Simulation summary

Q: What does GGA-PBEsol give for ordered In₀.₄Ga₀.₆Sb (Imm2) (uniaxially strained by -1.2% along [100])?
A: The energy difference ΔE with respect to the unstrained lattice is 1.009 meV per atom and the uniaxial tensile stress (negative in compression) is -0.854 GPa.